Calculated properties

| Formula | Space group | Functional | Calculated E_gap [eV] |
|---|---|---|---|
| MnAs2O4 | P42/mbc | HSEsol | 3.2 |
| InZn2AsN4 | I-4 | DFT (r2SCAN) | 1.3 |
| CdSrFr2At6 | I4/m | hybrid DFT (HSE06) | 2.4 |
| Co7P25 | R-3 | DFT (r2SCAN) | 0.0 |